Computed values

crystal; space group; system; functional; average volume per atom [A^3/atom]
RuBi2; Pnnm; -; DFT (PBEsol); 23.5
BaSrTi2O6; P4mm; +1.6% biaxial strain in the (001) plane; PET-MAD-S 1.6 (machine-learned potential); 12.6